Calculated properties

compound & symmetry & system & theory & remark & result \\
\hline
Li$_{3}$PSe$_{4}$ & Pmn2$_{1}$ & at 1.5 GPa & DFT (r2SCAN) & - & longest distance from P to its first shell of neighbours 2.207 Å; change in volume -4.754 % \\
ordered In$_{0.25}$Ga$_{0.75}$P$_{0.5}$Sb$_{0.5}$ & P$\bar{4}$m2 & -3% (001) biaxial strain & r²SCANh & - & theoretical band gap 0.89 eV \\
ordered In$_{0.75}$Ga$_{0.25}$P$_{0.75}$As$_{0.25}$ & Cm & -2.4% (001) biaxial strain & hybrid DFT (HSE06) & - & lattice constant a 13.36 Å; lattice constant b 4.029 Å; lattice constant c 7.285 Å; density 4.985 g/cm³; mean distance to the nearest neighbour 2.457 Å; shortest distance from In to its first shell of neighbours 2.510 Å \\
Pt2B & P63/mmc & - & HISS & - & theoretical band gap 0.00 eV \\
ZnCd$_{5}$SSe$_{5}$ & R3 & -0.5% (0001) biaxial strain & hybrid DFT (HSE06) & without LO-TO splitting & highest zone-center phonon frequency 270 cm⁻¹ \\
In$_{2}$AuPd & P$\bar{3}$m1 & -3% (0001) biaxial strain & PET-OMat-S (machine-learned potential) & - & lowest optical phonon at the zone centre (negative if imaginary) 84.93 cm⁻¹ \\
MnCo2Pb3 & Cmmm & - & SevenNet-l3i5 (machine-learned potential) & - & volume 19.8 Å³ per atom \\
PdCs$_{2}$H$_{2}$ & I4/mmm & - & DFT (r2SCAN) & - & volume 27.0 Å³ per atom \\
VMoNbS6 & Cm & +2% biaxial strain in the (001) plane, other dimensions held & r²SCAN+D3(BJ) & - & theoretical band gap 0.00 eV \\
CoCaS$_{2}$O$_{8}$ & C2/m & - & PET-OMat-S (machine-learned potential) & without LO-TO splitting & highest zone-center phonon frequency 1164 cm⁻¹ \\
YZrZnCd & I4/mmm & - & DFT (r2SCAN) & - & density of states within about 0.4 eV of the Fermi level 0.775 states/eV per atom; highest zone-centre vibration of the computed cell 189.9 cm⁻¹; energy of mixing from YZrZn2 and YZrCd2 in the P4/mmm structure 29.24 meV/atom \\
Hf$_{2}$MoC$_{3}$ & P3m1 & - & DFT (r2SCAN) & without LO-TO splitting & highest zone-center phonon frequency 692 cm⁻¹ \\
ordered Zr$_{0.5}$Ti$_{0.5}$TaMo$_{3}$ & Amm2 & - & EAM (force field) & - & volume 16.7 Å³ per atom \\
Sc4Mo4Sn3Ge & I4mm & - & r²SCAN+SOC & - & density of states within about 0.4 eV of the Fermi level 0.714 states/eV per atom \\
NbS & P$\bar{6}$m2 & - & DFT (r2SCAN) & - & elastic Debye temperature 530.2 K \\
InScSSe & R3m & - & WC & doubtful: it includes the strain energy of another functional's geometry & formation energy -1.27 eV per atom \\